Calculated properties

formula & space group & method & density [g/cm³] & energy above competing phases [meV/atom] & cohesive energy [eV/atom] \\
\hline
Ba₄LaO₁₀B₃ & Cm & DFT-r2SCAN & 4.88 & 27 & 6.37 \\